DFT results

Within HSE06 ΔSCF, a Si atom (bonded to 3 O at 1.61 to 1.64 Å and 1 N at 1.71 Å; bonded to the added N; 3.2 Å into the amorphous SiO2 from the interface) at a Si dangling bond (backed by three O) with added NH2 (charge 0; 2.7 Å into the amorphous SiO2 from the interface) in a stack of SiO2 on Si(001) (remark: atoms' shifts narrowly missed their lab check; one small model of the interface; the frozen core made Si's shifts 12% too large in test molecules; includes this model's interface dipole) is found to have a ΔBE(Si 2p) vs. the interior mean of defect-free Si of 3.57 eV. the gas-phase dissociation W(O)Me⁻ → WMe + O⁻ was studied in ωB97M-V//ωB97X-D3(BJ) (remark: not checked against measurements), where its dissociation energy D_0 equals 7.20 eV. an unsupported (101) nanosheet comprising 5 cationic layers of t-ZrO2 (P42/nmc) (hkl in the 3.6 × 3.6 × 5.2 Å cell setting, 1 H2O/45 Å² adsorbed on each face) was studied in one-shot HSE06 on r2SCAN+rVV10 orbitals and geometries (remark: not checked against measurements; sensitive to the arrangement of H), where its Δ(E_vac − E_VBM) relative to the bare film (bulk VBM, mean of the two faces) equals -0.38 eV. A Zn atom (bonded to 4 O; 3.91 Å from the defect) at an O vacancy holding one H (charge -1; as H on metal; the missing O was bonded to 1 In, 1 Ga and 2 Zn; nearest metals Zn at 1.8 Å, In at 2.0 Å, Ga at 2.2 Å, Zn at 2.3 Å and In at 3.4 Å) in a-InGaZnO4 obtained at a quenching rate of 270 K ps⁻¹ was studied in HSE06 on r2SCAN geometries (remark: such values missed their lab check; a learned potential made the glass; it may ionize in a larger cell; metals trap two of the electrons, and in HSE06 such forms are almost never as stable as charge +1; includes a lasting rearrangement of the glass), where its zinc-67 quadrupolar coupling C_Q equals 14.9 MHz. Within DFT (r2SCAN), wurtzite-structure GaN with 25% of its cation sites occupied by Sc ((0001) thin film under 0% biaxial strain, one quasirandom Ga36Sc12N48 supercell, monodomain state) (remark: the same calculation in r2SCAN+rVV10 missed its lab check) is found to have a d33,f (clamped film, out-of-plane) of 5.31 pm/V. Within rev-vdW-DF2, CH2NC(CH3)NC_ads on nickel (111) (remark: this method missed its lab check) is found to have a reaction energy to form it from the gases CH4, NH3 and H2 of 4.75 eV. Within HSE06 on r2SCAN geometries, Al-substituted Si3Ge (P-4m2, 6.25% of Ge atoms replaced, dopant density 7.5×10²⁰ cm⁻³) (long-range-ordered alloy, regularly spaced neutral dopants, constrained to the pristine r2SCAN cell, no SO coupling) (remark: this method missed its lab check) is found to have a hole conductivity effective mass of 0.348 m0 and an ω_p (unscreened) of 1.73 eV. Within optB86b-vdW on r2SCAN geometries, Cu diffusing by the vacancy mechanism in hexagonal molybdenum monocarbide (#187) (substitutional on the C site, paired with V_C) (remark: not checked against measurements) is found to have a vacancy–solute binding energy, positive for attraction of 0.31 eV. the (CH3)3CNH2* + O* → CH3C(CH2)(CH3)NH2* + OH* step on the (110) surface of Mo was studied in harmonic transition-state theory on rev-vdW-DF2 (remark: this method missed its lab check on barriers), where its log10(k_f/s⁻¹) at 200 °C, per site at unit coverages equals -2.2, its log10(k_f/s⁻¹) at 300 °C, per site at unit coverages equals 0.3, its log10(k_f/s⁻¹) at 400 °C, per site at unit coverages equals 2.0 and its log10 k_b (s⁻¹ per site, unit coverages) at 300 °C equals 5.7. Hf0.5Zr0.5O2 in space group Pca2₁ (No. 29) (biaxially strained (+3%) (001) film, one Hf16Zr16O64 special quasi-random supercell, monodomain state, direction 1 the long axis and direction 3 the polar axis, with P measured from fluorite) was studied in DFT (r2SCAN) (remark: not checked against measurements), where its e33 equals -2.67 C/m2, its e31 equals -4.81 C/m2, its e32 equals -2.57 C/m2, its e15 equals -0.93 C/m2 and its e24 equals 0.22 C/m2. Within transition-state theory on HSE06-D3(BJ)//r2SCAN+rVV10, the reaction Si2H6(g) → Si2H5* + H* (dissociative adsorption) at the two atoms of one dimer (bare Si and bare Si) on clean Si(001)-2×1, with one Sn atom just under the site (2.36 nm² cell) (remark: r2SCAN+rVV10 missed its lab check on barriers) is found to have a log10 of the reaction rate per free site in s⁻¹ from the gas at 1 Torr and 600 °C of 4.3, a log10 of the reaction rate per free site in s⁻¹ from the gas at 1 Torr and 800 °C of 3.9, a log10 of the reaction rate per free site in s⁻¹ from the gas at 1 Torr and 1000 °C of 3.6, a log10 k_ads→TS (k in s⁻¹) at 400 °C of 10.3, a log10 k_ads→TS (k in s⁻¹) at 600 °C of 10.7 and a log10 k_ads→TS (k in s⁻¹) at 800 °C of 11.0. Within hybrid DFT (HSE06), an O vacancy in amorphous Ga-Zn oxide (Ga:Zn = 2:1) (168-atom sample no. 4) (remark: a learned potential made the glass; not checked against measurements) is found to have a long-range E_m from the lowest-energy site in the +2 charge state of 1.43 eV. the surface reaction AlHCl_ads → AlCl_ads + H_ads on RhAl(110), Al/Rh termination was studied in harmonic transition-state theory on optB88-vdW//rev-vdW-DF2 (remark: the same calculation in rev-vdW-DF2 missed its lab check on barriers), where its log10 k_b (s⁻¹ per site, unit coverages) at 300 °C equals 12.0. Within B2GP-PLYP-D3(BJ)//ωB97X-D3(BJ), the gas-phase dissociation TiEtCl → TiCl + C2H5 (remark: not checked against measurements) is found to have a bond dissociation energy at 0 K of 2.53 eV. Within transition-state theory on r2SCAN-D4//PBE0-D3(BJ), the gas-phase reaction Y(NHMe)3 → YH(NHMe)2 + HN=CH2 (remark: not checked against measurements; the saddle lies below the separated products) is found to have a base-10 logarithm of the high-pressure limiting rate constant (in s⁻¹) at 200 °C of -5.2, a base-10 logarithm of the high-pressure limiting rate constant (in s⁻¹) at 300 °C of -1.1 and a base-10 logarithm of the high-pressure limiting rate constant (in s⁻¹) at 400 °C of 1.7. Within transition-state theory on HSE06-D3(BJ)//r2SCAN+rVV10, tetrakis(dimethylamido)hafnium adsorbed on a full inhibitor layer of trimethoxy(propyl)silane (bound by Si(nPr)(OMe)3 + H* → SiC5H13O2* + CH4O; 2.5 per nm²) on amorphous HfO2 film surface with an areal OH density of 6.7/nm² (1.19 nm² supercell) (remark: not checked against measurements; one patch of a glass that a learned potential made; with estimated vibrations) is found to have a log10 of the first-order rate constant for molecular desorption in s⁻¹ at 150 °C of 12.1.